Sc2CoIn (space group P4/mmm, No. 123) by r2SCAN+rVV10, for the best-conducting or the mean polarisation (remark: above a zero of ε1 at 1.29 eV that is too damped to count) → energy of the first plasmon for the polarisation of highest conductivity or averaged over polarisations 13.17 eV
BiPdS (space group P213, No. 198) by r2SCAN, for the best-conducting or the mean polarisation (remark: above a zero of ε1 at 0.27 eV that is too damped to count) → energy of the first plasmon for the polarisation of highest conductivity or averaged over polarisations 17.99 eV